Q: What does hybrid DFT (HSE06) give for antisite N on the O sublattice complexed with C substituting for N in sinoite (Si2N2O) (most stable geometry for each charge state) (remark: the supercell may bias an open shell's anisotropy; not checked against measurements)?
A: The transition level above the valence band top at a hydrostatic volume change of -1.5% (+1/0) is 0.876 eV, the transition level above the valence band top at a hydrostatic volume change of +1.5% (+1/0) is 0.800 eV, the transition level above the valence band top at -2% biaxial strain in the (001) plane (+1/0) is 0.966 eV, the transition level above the valence band top at +2% biaxial strain in the (001) plane (+1/0) is 0.793 eV, the transition level above the valence band top at -1% strain under uniaxial stress along [100] (+1/0) is 0.854 eV and the transition level above the valence band top at +1% strain under uniaxial stress along [100] (+1/0) is 0.813 eV.

Task: estimate the hybrid DFT (HSE06) result for P substituting for Si complexed with Al substituting for Si in zircon (ZrSiO4) (most stable geometry for each charge state) (remark: the supercell may bias an open shell's anisotropy; not checked against measurements).
Answer: transition level above the valence band top at a hydrostatic volume change of -1.5% (+1/0) 0.387 eV, transition level above the valence band top at a hydrostatic volume change of +1.5% (+1/0) 0.416 eV, transition level above the valence band top at -2% biaxial strain in the (001) plane (+1/0) 0.360 eV, transition level above the valence band top at +2% biaxial strain in the (001) plane (+1/0) 0.425 eV, transition level above the valence band top at -1% strain under uniaxial stress along [100] in the most favourable orientation (+1/0) 0.427 eV and transition level above the valence band top at +1% strain under uniaxial stress along [100] in the most favourable orientation (+1/0) 0.445 eV

Q: What does hybrid DFT (HSE06) give for an interstitial O atom complexed with antisite Si on the C sublattice in 4H-SiC in P63mc, no. 186 (most stable geometry for each charge state) (remark: its two charges lie on unlike sites or axes; not checked against measurements)?
A: The transition level above the valence band top at a hydrostatic volume change of -1.5% (0/-2) is 2.813 eV, the transition level above the valence band top at a hydrostatic volume change of +1.5% (0/-2) is 2.775 eV, the transition level above the valence band top at -2% biaxial strain in the (001) plane (0/-2) is 2.643 eV, the transition level above the valence band top at -1% strain under uniaxial stress along [100] in the most favourable orientation (0/-2) is 2.752 eV and the transition level above the valence band top at +1% strain under uniaxial stress along [100] in the most favourable orientation (0/-2) is 2.799 eV.

Q: What does hybrid DFT (HSE06) give for Si substituting for Ga complexed with O substituting for As in GaAs (most stable geometry for each charge state)?
A: The transition level above the valence band top at a hydrostatic volume change of -1.5% (+2/0) is 0.549 eV, the transition level above the valence band top at a hydrostatic volume change of +1.5% (+2/0) is 0.687 eV, the transition level above the valence band top at -2% biaxial strain in the (001) plane in the most favourable orientation (+2/0) is 0.318 eV, the transition level above the valence band top at +2% biaxial strain in the (001) plane in the most favourable orientation (+2/0) is 0.541 eV, the transition level above the valence band top at -1% strain under uniaxial stress along [110] in the most favourable orientation (+2/0) is 0.524 eV and the transition level above the valence band top at +1% strain under uniaxial stress along [110] in the most favourable orientation (+2/0) is 0.596 eV.